DFT results

When the reaction Si-O + H2S → Si-SH + H-O of one molecule with one Si-O bond in amorphous SiO2 (at one 1.64 Å bond picked for a low transition state, with the attacked Si bonded to 4 O, and the leaving O to 2 Si at an angle of 128° to the bond, in the product) is calculated with r²SCAN+rVV10 (remark: a learned potential made the glass), the leaving-group distance d(Si–O_lg) at the attacked Si is 2.94 Å, the distance of the molecule's sulfur atom from the attacked silicon atom is 2.13 Å, the d(S_molecule–H_transferred) is 2.79 Å and the distance of the transferred hydrogen atom from the leaving oxygen atom is 0.96 Å.